Calculated properties

trigonal Al₃O₁₄P₂Pb₃Sc (space group P321)
functional: DD-r2SCANH with spin-orbit coupling
theoretical bandgap: 5.8 eV